DFT results

crystal & space group & theory & density of electronic states at εF [per eV per atom] \\
\hline
Ag-Zn-Al compound Ag2Zn3Al & C2/m & DFT-r2SCAN & 0.28 \\
HfFeP & Pnma & DFT-r2SCAN & 0.39 \\
V3Fe5B2 (vanadium iron boride) & P4/mbm & DFT-r2SCAN & 0.38 \\
La-Cu-Zn-Sn compound La2Cu4ZnSn & P-3m1 & DFT-r2SCAN & 0.66 \\
U2Re3Si5 (uranium rhenium silicide) & P4/mnc & DFT-r2SCAN & 0.63 \\
La-Pd-Sn compound LaPd5Sn & P4/mmm & DFT-r2SCAN & 0.17 \\
TaV2Rh & P42/mmc & DFT-r2SCAN & 0.57 \\
NbV2Sn & Ama2 & DFT-r2SCAN & 0.75 \\
Y6SnGe2Te3 & C2/m & r²SCAN+rVV10 & 0.13 \\
Hf-Fe-Zn compound Hf6FeZn2 & P-62m & DFT-r2SCAN & 1.09 \\
InV4Se8 & R-3m & DFT-r2SCAN & 0.40 \\
PdPtSb4 (palladium platinum antimonide) & P21/c & DFT-r2SCAN & 0.20 \\